At the r2SCAN+rVV10 level, the ligand transfer O* + SF4 → O-SF3* + F*, which hands F to a top Cu atom (originally bonded to 3 O) on bare CuO(111) (1.39 nm² cell) (remark: r2SCAN+rVV10 distorts this crystal's cell) shows a length of the newly formed F-Cu bond in the product of 1.97 Å and a length of the newly formed S-O bond in the product of 1.79 Å.